4H-SiC (P63mc), Cd on Si's site, 4H polytype, charge +1, spin 3/2, on the hexagonal site of Si, about C3v symmetry, nucleus: Si with 4 C at 1.86 to 1.88 Å, 1.86 Å from the atom with the most spin, mean of 3 alike, the higher in isotropic coupling's size of 2 such by HSE06 => integrated spin magnetization in the atom's Voronoi volume 0.007 electrons, s-orbital spin population in the atom's PAW sphere -0.003 electrons, p contribution to the site's PAW-sphere spin magnetisation -0.004 electrons, Nd↑ − Nd↓ in the atom's PAW sphere 0.009 electrons
m-HfO₂, complex formed by a substitutional tin impurity at the hafnium site and a substitutional yttrium impurity at the hafnium site, charge +1, spin 1, about C1 symmetry, nucleus: Sn with 6 O at 2.00 to 2.13 Å, part of the defect, 4.52 Å from the atom with the most spin by DD-PBE0 on HSE06 geometries => integrated spin magnetization in the atom's Voronoi volume -0.006 electrons